First-principles data

| formula | symmetry | system | method | ¹⁷O A-tensor eigenvalue of smallest magnitude [MHz] | ¹⁷O HFC principal value Aii (second largest in magnitude) [MHz] | largest-magnitude principal value of the ¹⁷O hyperfine tensor [MHz] | core spin-polarisation contribution to A_iso(¹⁷O) [MHz] |
|---|---|---|---|---|---|---|---|
| alpha-aluminum oxide | #167 | defect pair of Al-site Ca and Al-site La (Ca(Al)–La(Al)), charge 0, spin 1/2, about C1 symmetry, nucleus: O with 2 Al at 1.87 to 1.92 Å, 1 O at 2.14 Å, 1 La at 2.18 Å and 1 Ca at 2.24 Å, 2.14 Å from the atom with the most spin | DFT-HSE06 | -2.97 | -3.42 | -212 | 58.5 |
| baddeleyite-type hafnia | - | defect pair of Hf-site Si and Hf-site Zr (Si(Hf)–Zr(Hf)), charge -1, spin 1/2, about C1 symmetry, nucleus: O with 3 Hf at 2.05 to 2.15 Å, 2.75 Å from the atom with the most spin | DFT-HSE06 | -26.6 | -26.8 | -35.5 | 1.66 |